Computed values

Formula & Space group & Method & Js [T] & Spin polarization at EF [%] \\
\hline
Ti3MgEu4O12 & P-1 & r2SCAN & 1.29 & 100 \\
Ca2YRhO6 & P21/c & r2SCAN & 0.18 & -100 \\